First-principles data

compound, system, functional, remark, result
low-density a-InGaZnO4 model with ρ = 5.24 g·cm⁻³, "Ga atom (bonded to 5 O; 2.68 Å from the defect) at an O vacancy (charge +2; the missing O was bonded to 2 Ga and 1 Zn; nearest metals Zn at 2.3 Å, Ga at 2.5 Å, Ga at 2.7 Å, In at 3.3 Å and Ga at 3.8 Å)", DFT-r2SCAN, such values missed their lab check; a learned potential made the glass; includes a lasting rearrangement of the glass, ⁷¹Ga NMR quadrupolar coupling parameter C_Q 24.8 MHz; electric field gradient asymmetry parameter 0.64
(101) surface of α-cristobalite SiO2 with a single-silanol density of 4.9 nm⁻², "N atom (in C2H8NOSi; bonded to 2 C and Si) of the adsorbed product of the step O-SiH(NMe2)2* + H2O → O-SiH(NMe2)(OH)* + HNMe2 (earlier: SiH(NMe2)3 binds at O-H and loses NMe2 as HNMe2), surface coverage 0.61 nm⁻²", r2SCAN+rVV10, the product may have lower forms, N–C bond length 1.46 angstrom; N–Si bond length 1.70 angstrom; z coordinate relative to the highest non-hydrogen atom of the slab without adsorbate 2.0 angstrom